DFT results

Q: What does DFT-r2SCAN give for a neutral P vacancy (site 2 of 4) in Cu<sub>4</sub>BiP<sub>10</sub> (space group R3m) (vs. pure elements, 30 atoms/cell)?
A: The formation energy is 2.31 eV.

Q: What does DFT-r2SCAN give for a neutral Al interstitial in Sr3NiAl3Ge2 (space group P31m) (27-atom cell, from the pure elements)?
A: The formation energy is 0.19 eV.

Q: What does DFT-r2SCAN give for neutral antisite N on the Ga sublattice (site 1 of 3) in Ga<sub>3</sub>SiCN<sub>3</sub> (space group Pm) (vs. pure elements, 32 atoms/cell)?
A: The formation energy is 6.86 eV.

Task: estimate the DFT-r2SCAN result for neutral antisite Ni on the Sc sublattice in ScNiF<sub>5</sub> (space group C2/c) (vs. pure elements, 28 atoms/cell) (remark: not the ground state).
Answer: formation energy 9.49 eV

Task: estimate the DFT-PBEsol result for neutral Cu in an interstitial position in KAs<sub>4</sub>O<sub>6</sub>Br (space group P6/mmm) (vs. pure elements, 36 atoms/cell).
Answer: formation energy 2.29 eV

Q: What does DFT (LDA) give for a neutral In vacancy (next to 1 As and 3 Sb) in In<sub>4</sub>NAs<sub>2</sub>Sb (space group R3m) (vs. pure elements, 32 atoms/cell) (remark: doubtful: it includes the strain energy of another functional's geometry)?
A: The formation energy is 1.55 eV.

Task: estimate the PET-OMat-S (machine-learned potential) result for neutral antisite La on the Ga sublattice in La<sub>2</sub>Ga<sub>2</sub>Sn (space group P4/mbm) (vs. pure elements, 30 atoms/cell).
Answer: formation energy 2.08 eV

Task: estimate the PET-OMat-S (machine-learned potential) result for a neutral Ti-on-Ru antisite in Ti6RuCu5 (space group P4mm) (48-atom cell, from the pure elements).
Answer: formation energy 0.86 eV